Calculations on one Cl atom replacing one O atom in amorphous In-Zn oxide (In:Zn atomic ratio 2:1) with DD-PBE0 (remark: a learned potential made the glass; not checked against measurements; the sites that gave a value needn't be typical) yield a standard deviation over sites of the reaction energy of filling the O vacancy (from ½Cl2, charge 0 when empty and +1 when filled, Fermi level at the conduction band minimum) of 0.27 eV.